Compound	System	Functional	Remark	E(initial) w.r.t. isolated passivated site (q = 0) + gas-phase HCl [eV]	ΔETS relative to a lone neutral passivated DB and HCl gas [eV]	Final-state energy EFS measured from the neutral passivated site and gas-phase HCl at infinite separation [eV]	Reaction energy ΔEr with non-interacting reactants and non-interacting products [eV]
•Si≡N3 defect near the interface of Si₃N₄ on polar-face Al₀.₂₅Ga₀.₇₅N	1.0 Å into the amorphous Si3N4 from interface 2, the N face, (000-1), of Al0.25Ga0.75N against Si3N4, total charge 0, reaction: Si-H + HCl → Si-Cl + H2	RPBE	one path at one site in one model; not checked against measurements	2.50	2.98	2.33	0.74
near-interface trivalent silicon (two N back bonds, one O back bond), Si₄O₅N₂ on Si(001)	4.1 Å into the amorphous Si4O5N2 from interface 1, total charge 0, reaction: Si-H + HCl → Si-Cl + H2	HSE06	one path at one site in one model; not checked against measurements	0.69	1.37	0.71	0.62